At the vdW-DF3-opt2 level, MgNiIn$_5$ in P4/mmm shows a density of electronic states g(E) within roughly 0.4 eV on either side of the Fermi level of 0.441 states/eV per atom.

At the r2SCAN meta-GGA level, the $\mathrm{Y_{Ca}}^{0}$ defect (next to 3 Ca, 12 Ni and 1 Y) in Ca$_3$YNi$_8$ in Cm (36-atom cell) shows a density of electronic states g(E) within roughly 0.4 eV on either side of the Fermi level of 0.809 states/eV per atom.

According to HISS, the $\mathrm{Ga_{In}}$ defect (next to 12 In) in YIn$_7$ in Fm$\bar{3}$m (1 in 28) has a density of electronic states g(E) within roughly 0.4 eV on either side of the Fermi level of 0.403 states/eV per atom.

According to r2SCAN meta-GGA, the $\mathrm{C_{i}}^{0}$ defect in RuIrO$_4$ in Cmmm (24-atom cell) has a density of electronic states g(E) within roughly 0.4 eV on either side of the Fermi level of 0.419 states/eV per atom.

According to DFT (PBEsol), IrCo$_3$Al$_4$ in P4/mmm (remark: doubtful: the average over energy may be far from the value at the Fermi level itself, and can even change the other way) has a density of electronic states g(E) within roughly 0.4 eV on either side of the Fermi level of 0.416 states/eV per atom.

According to DFT (PBEsol), Fe$_4$CoPt in P2/m has a density of electronic states g(E) within roughly 0.4 eV on either side of the Fermi level of 0.857 states/eV per atom, a spin polarization ratio near the Fermi energy of -50.74 % and a largest local spin magnetic moment μ$_{spin}$ of 2.658 μB.

At the MGGAC level, ordered LaRh$_2$Ga$_{1.5}$Al$_{0.5}$ in C222 shows a density of electronic states g(E) within roughly 0.4 eV on either side of the Fermi level of 0.537 states/eV per atom.

According to r²SCAN+SOC, Ti2NbZn in P4/mmm has a density of electronic states g(E) within roughly 0.4 eV on either side of the Fermi level of 0.962 states/eV per atom.

At the r²SCAN+SOC level, the $\mathrm{V_{P}}^{0}$ defect (site 8 of 8) in Ta$_3$W$_2$Mo$_3$P$_8$ in Pm (32-atom cell) shows a density of electronic states g(E) within roughly 0.4 eV on either side of the Fermi level of 0.440 states/eV per atom.

According to r2SCAN meta-GGA, Zr$_2$Nb$_2$Pd in I4/mmm has a density of electronic states g(E) within roughly 0.4 eV on either side of the Fermi level of 0.868 states/eV per atom.

According to DFT (PBEsol), the $\mathrm{Ga_{B}}^{0}$ defect in GaBSb$_2$ in R3m (28-atom cell) has a density of electronic states g(E) within roughly 0.4 eV on either side of the Fermi level of 0.104 states/eV per atom.

According to r²SCAN+SOC, the $\mathrm{V_{Sr}}^{0}$ defect in Ba$_5$Sr$_4$ in I4/mmm (27-atom cell) has a density of electronic states g(E) within roughly 0.4 eV on either side of the Fermi level of 1.460 states/eV per atom.